Simulation summary

## B31 NiSi, (100)-oriented surface, 10.3 Å thick film
DFT (LDA) results
work function: 5.05 eV
measured: NiSi (Pnma): work function = 4.82 eV

## monoclinic S4SnV (space group P2/m, monoclinic), 2D sheet, layer number N = 1
vdW-DF-cx results
work function: 5.87 eV

## D022-Ga3Ti, (100)-oriented surface, 3.8 Å thick film
DFT (PBEsol) results
work function: 4.19 eV

## monoclinic C4MoNbZr2 (space group C2/m, monoclinic), (010)-oriented surface, 4.8 Å thick film
DFT (PBE) results
work function: 3.69 eV

## cubic HgY (space group Pm-3m, cubic), (110)-oriented surface, 15.6 Å thick film
DFT (PBEsol) results
work function: 3.60 eV

## RuNiGe2 (space group P21), (100) surface, 9.5 Å film
DFT (PBE) results
work function: 4.39 eV

## epsilon-Au3In, (100)-oriented surface, 7.1 Å thick film
DFT (PBE) results
work function: 4.86 eV

## orthorhombic CN2NbTi2 (space group Imm2, orthorhombic), (010)-oriented surface, 6.4 Å thick film
DFT (r2SCAN) results
work function: 3.11 eV